Simulation summary

With r2SCAN+rVV10, we obtain for a single Nb adatom on the Ir(100) surface a d_min(adatom–Ir) at the lowest-energy adsorption site of 2.50 Å, an adsorption height at the most stable site, measured from the clean surface's topmost atom of 1.67 Å, a Bader charge at the lowest-energy site of 1.27 e and a size of the adatom's Hirshfeld spin moment at its lowest-energy binding site of 0.00 μB.